Calculated properties

compound & space group & system & method & remark & result \\
\hline
SiTe2 & - & tin substitutional on silicon in a sheet, 1 in 8 & r²SCAN & - & substitution energy -0.09 eV \\
hexagonal GeSb4Te7 & P-3m1 & Ta substituting for Sb (site 2 of 2), 1 in 12 & rVV10 & doubtful: the moment doesn't fit the electron count, so bands are partly filled on this k-mesh & net spin moment of the cell 1.778 μB; largest spin moment on one atom 0.983 μB \\
ordered In0.625Ga0.375Te0.25Se0.75 & #8 & two-dimensional structure, 2 layers & rVV10 & - & computed band gap 0.74 eV \\
TiPo & #194 & (10-10) surface, 6.5 Å film & r²SCAN & - & surface energy 0.00 J/m² \\
CaZn4Al2 & I4/mmm & (101) surface, 8.2 Å film & MACE-MPA-0 (machine-learned potential) & - & surface energy 0.74 J/m² \\
GdCoPb2Si & #42 & - & PET-OMat-S (machine-learned potential) & - & bulk modulus 71 GPa \\
Na3VBr6 & #5 & - & r²SCAN & - & volume 29.0 Å³ per atom \\
ordered W0.5Mo0.5Si0.5Ge1.5 & #38 & neutral silicon-on-tungsten antisite defect, 36-atom cell & r²SCAN & - & mean outward shift of the defect site's first shell of neighbours 0.044 Å; largest shift of a host atom 0.074 Å \\
PbN2S2 & #19 & neutral sulfur-on-lead antisite defect, 40-atom cell, from the pure elements & LDA & doubtful: it includes the strain energy of another functional's geometry & defect formation energy 1.92 eV \\
Hg2Zn3S4Se & I-4m2 & neutral Zn interstitial, 30-atom cell, from the pure elements & SOGGA11 & doubtful: it includes the strain energy of another functional's geometry & defect formation energy 1.95 eV \\
B4PAs2Sb & #8 & - & PET-MAD-S 1.6 (machine-learned potential) & - & volume 14.1 Å³ per atom \\
AgAl7 & #123 & neutral aluminum monovacancy (site 1 of 4), 32-atom cell, Al-rich & GGA-PBEsol & doubtful & defect formation energy 0.81 eV \\
Mn2Fe2CoPd2Ni & #69 & - & MACE-MPA-0 (machine-learned potential) & - & energy of formation 0.00 eV per atom \\
CaLaCo4As4 & #123 & - & r²SCAN & doubtful & energy of formation -0.69 eV per atom \\
FeCo3Ni8 & #162 & copper substitutional on nickel (next to 3 Fe and 9 Ni), 1 in 24 & r²SCAN & - & lattice constant a 4.274 Å; lattice constant c 8.096 Å; mean distance from the doped site to its 12 nearest neighbours 2.482 Å; change in volume per atom 0.241 % \\
BiIn3Se6 & #11 & - & HSE12 & - & computed band gap 2.06 eV \\
ordered HfS1.5Se0.5 & #6 & - & GAM & - & mean electron mass 0.59 electron masses \\
CrAu8Ag2 & P-1 & - & GGA-PBEsol & not the ground state & volume 16.7 Å³ per atom \\
Ba3SiO5 & #140 & germanium substitutional on oxygen (next to 6 Ba), 1 in 20 & HSE12 & - & net spin moment of the cell 2 μB; largest spin moment on one atom 1.018 μB \\
Cs2N3Br & #127 & - & TASK & - & computed smallest direct gap 5.859 eV \\
CaAg2GeSi & I4mm & - & GGA-PBEsol & - & lowest optical phonon at the zone centre (negative if imaginary) 85.62 cm⁻¹ \\
Mg2AgInS4 & #8 & - & r²SCAN & - & shear modulus (Hill average) 17.39 GPa; Young's modulus (Hill average) 47.28 GPa; Poisson's ratio (Hill average) 0.359; longitudinal speed of sound in a polycrystal 4.739 km/s; transverse speed of sound in a polycrystal 2.220 km/s; elastic Debye temperature 259.8 K \\
NiV2F12 & #2 & two-dimensional structure, 1 layer & r²SCAN & - & ionization potential 8.43 eV \\
Ta5Mo4Co & - & (110) surface slab, about 9 Å thick, with Ru for the outermost Co & r²SCAN & doubtful & work function 4.74 eV \\